[r2SCAN+rVV10] LuTeI (space group #59): theoretical density = 6.57 g cm⁻³, energy relative to competing phases = 5 meV/atom, cohesive energy = 4.39 eV atom⁻¹